DFT results

ordered WSe₀.₂₅Te₁.₇₅ [Pm, monoclinic] (+3% biaxial strain in the (001) plane) was studied in DFT (LDA), where its computed band-gap energy equals 0.00 eV.
Within PBEsol0, cubic RbPbI3 [Pm-3m] is found to have a computed band-gap energy of 2.54 eV.